Calculated properties

Compound & Space group & Case & Functional & Result \\
\hline
PtPd & P6$_3$/mmc & at the lattice parameters of PtAu & PBEsol & ρ$_{0λ}$ within the basal plane 4.144 10⁻¹⁶ Ω m²; ρ$_{0λ}$ along c 8.620 10⁻¹⁶ Ω m² \\
magnesium selenide & P2$_1$/m & at a pressure of 1.5 GPa & PBEsol & atomic volume 23 Å^3/atom \\
Si7Ge9 & P3m1 & - & Tersoff (force field) & atomic volume 21 Å^3/atom \\
Ag2AuTlTiTe4 & P-42m & - & HSE12 & computed smallest direct gap 2.292 eV; elastic stiffness constant C$_{11}$ 40.59 GPa; elastic stiffness constant C$_{12}$ 24.12 GPa; elastic stiffness constant C$_{13}$ 24.36 GPa; elastic stiffness constant C$_{33}$ 42.44 GPa; elastic stiffness constant C$_{44}$ 2.08 GPa \\